Calculated properties

A15 Nb3Al (Pm-3n), Be_Al defect, 1 out of 8 by DFT-r2SCAN → lattice constant a 5.166 Å, mean distance from the doped site to its 12 nearest neighbours 2.835 Å, change in volume per atom -0.942 %
ordered Ag3In0.5Al0.5 (R-3) by TM → density of states within about 0.4 eV of the Fermi level 0.281 states/eV per atom
tetragonal Ru2Ge3, Fe_Ge defect (5-fold site), 1 out of 24 by DFT-HSE06 (remark: doubtful: the moment doesn't fit the electron count, so bands are partly filled on this k-mesh) → calculated widest gap near the Fermi level 0.235 eV, calculated gap between filled and empty levels 0.000 eV, net spin moment of the cell 5.25 μB, largest spin moment on one atom 3.767 μB; vs measured: undoped Ru2Ge3 (tetragonal high-temperature phase, P-4c2): band gap = 0.34 eV (high-temperature phase, gap derived from resistivity, resistivity vs temperature)
Pb2STe (R3m), (11-20) surface, 6.4 Å film by DFT-r2SCAN → surface energy 0.3 J/m2